r2SCAN run on Ti3NbN4 [Pm-3m], Fe substituting for Ti, 1 in 12 (remark: doubtful) finished: total spin magnetic moment of the cell = 3.429 μ_B
HSE06 run on Zr3Co4Ge2Si2 [Immm], neutral Si vacancy, 33-atom cell finished: density of states within about 0.4 eV of the Fermi energy = 0.438 states/eV per atom